Simulation summary

- orthorhombic AgC$_{4}$N$_{3}$ in #46, at 6 GPa: r²SCAN+D3(BJ) (remark: doubtful) CBM effective mass 2.25 m₀